Calculated properties

Within HSE06 on r2SCAN geometries, an In atom (neighbours O at 2.09, 2.10, 2.14, 2.15 and 2.20 Å; nearest metal In at 3.23 Å; 2.67 Å from the defect) at interstitial H (charge 0; as H on metal; nearest metals Zn at 1.9 Å, In at 2.7 Å, Ga at 2.9 Å, Ga at 3.2 Å and In at 3.2 Å) in amorphous InGaZnO4 (remark: a learned potential made the glass; the structure isn't a minimum in HSE06; this method's Ga and In couplings were 30 to 70% too small in two measured radicals; the isotropic part lacks core polarization; this form is never the stable one in HSE06) is found to have a ¹¹⁵In isotropic hyperfine coupling constant of -68.4 MHz, a smallest-magnitude eigenvalue of the In-115 hyperfine matrix of -63.9 MHz, an intermediate-magnitude principal value of the ¹¹⁵In hyperfine tensor of -70.3 MHz and a largest-magnitude eigenvalue of the In-115 hyperfine matrix of -70.9 MHz.

An In atom (neighbours O at 2.03, 2.03, 2.07 and 2.29 Å; nearest metal Ga at 3.23 Å; 2.6 Å from the defect) at an O vacancy (charge +1; the missing O was bonded to 2 In and 1 Ga; nearest metals Ga at 1.9 Å, In at 2.2 Å, In at 2.6 Å, In at 3.5 Å and In at 3.7 Å) in amorphous 3:1:1 indium-gallium-zinc oxide was studied in r2SCAN (remark: not checked against measurements; a learned potential made the glass; it may ionize in a larger cell; this method's Ga and In couplings were 30 to 70% too small in two measured radicals; the isotropic part lacks core polarization; this form is never the stable one in HSE06), where its ¹¹⁵In isotropic hyperfine coupling constant equals 235 MHz, its smallest-magnitude eigenvalue of the In-115 hyperfine matrix equals 233 MHz, its intermediate-magnitude principal value of the ¹¹⁵In hyperfine tensor equals 234 MHz and its largest-magnitude eigenvalue of the In-115 hyperfine matrix equals 238 MHz.